hcp iridium (space group P63/mmc, hexagonal), ε_biax = +3.6% in the (11-20) plane / PBEsol / density of states within about 0.2 eV of the Fermi level 1.271 states/eV per atom / mean Fermi velocity 5.073 10⁵ m/s / energy relative to the unstrained cell 77.48 meV/atom / mean in-plane stress, positive in tension 23.09 GPa
Cd5Se3Te2 (space group R3m), +1.5% uniaxial strain along [0001] / HSE06 / lattice constant a 4.443 Å / lattice constant c 55.52 Å / density 5.532 g/cm³ / mean distance to the nearest neighbour 2.703 Å / shortest distance from Se to its first shell of neighbours 2.668 Å / longest distance from Se to its first shell of neighbours 2.704 Å
Li2HgSnSeTe3 (space group Cm, monoclinic) / r²SCAN (remark: without LO-TO splitting) / highest zone-center phonon 350 cm-1
MoAu3Zn2 (space group P4/mmm, tetragonal) / PBEsol / density of states within about 0.2 eV of the Fermi level 0.430 states/eV per atom / shear modulus (Hill average) 48.16 GPa / Young's modulus (Hill average) 132.1 GPa / elastic constant C11 217.5 GPa / elastic constant C12 152.9 GPa / elastic constant C13 150.3 GPa